Calculated properties

A neutral Y-on-Ir antisite in Y3Ir2Ga9 (C2/m) (28-atom cell, from the pure elements) was studied in r2SCAN, where its defect formation enthalpy ΔHf equals 2.24 eV.

A neutral selenium vacancy defect (VSe) (site 3 of 4) in MgPbSn4Se6 (P2/m) (24-atom cell, from the pure elements) was studied in PBEsol, where its defect formation enthalpy ΔHf equals 2.18 eV.

Within HSE06, a neutral silver vacancy defect (VAg) (site 1 of 3) in Ba2Ag4Zn3Ga (P-4m2) (30-atom cell, from the pure elements) (remark: doubtful: it includes the strain energy of another functional's geometry) is found to have a defect formation enthalpy ΔHf of 0.49 eV.

A neutral nitrogen vacancy defect (VN) (site 1 of 3) in Y2Sc3AlN6 (C2) (48-atom cell, from the pure elements) was studied in r2SCAN, where its defect formation enthalpy ΔHf equals 3.47 eV.